Computed values

| formula | space group | case | theory | remark | result |
|---|---|---|---|---|---|
| TaNb4 | I4/m | (001) surface, 4.9 Å film | r²SCAN | - | density of states within about 0.2 eV of the Fermi level 0.844 states/eV per atom |
| Rb2LaOsO6 | Fm-3m | - | PBEsol | - | density of states within about 0.2 eV of the Fermi level 0.421 states/eV per atom; shear modulus (Hill average) 54.42 GPa; Young's modulus (Hill average) 141.4 GPa; elastic constant C11 235.5 GPa; elastic constant C12 58.48 GPa; elastic constant C44 38.87 GPa |
| PdPtZrSc | - | (110) film, ~9 Å thick, outermost Pd replaced by Cu | HSE06 | - | density of states within about 0.2 eV of the Fermi level 0.649 states/eV per atom |
| CoSn4 | P4/nbm | (100) surface, 12.4 Å film | SOGGA | doubtful | density of states within about 0.2 eV of the Fermi level 0.532 states/eV per atom |
| Hf2Ta2C3 | C2/m | (001) surface, 5.3 Å film | PBEsol | - | density of states within about 0.2 eV of the Fermi level 0.670 states/eV per atom |
| Zr2Si | I4/mmm | (100) surface, 5.8 Å film | r²SCAN | - | density of states within about 0.2 eV of the Fermi level 1.033 states/eV per atom |
| Nb2VMo | Fm-3m | (110) surface, 8.9 Å film | PBEsol | - | density of states within about 0.2 eV of the Fermi level 1.170 states/eV per atom |
| (311) copper germanide surface | Pm-3m | slab thickness = 5.5 Å | r²SCAN | - | density of states within about 0.2 eV of the Fermi level 0.305 states/eV per atom |